Simulation summary

- pristine Cu(111), C atom (bonded to 3 H and C; one of 2 alike) of intact adsorbed acetone, areal coverage of 1.14 per square nanometer: RPBE ΔSCF on r2SCAN+rVV10 geometries C 1s binding energy (referenced to the Fermi level, calibrated to one measured line) 285.19 eV
- tungsten disilicide (#139), free-standing 0.44 nm diameter [001] nanowire, W₃Si₆ per period, 9 atoms in total: RPBE on rescaled r2SCAN geometries (remark: this method missed its lab check on elements' work functions; partly reconstructed from the ideal cut) electron work function 4.14 eV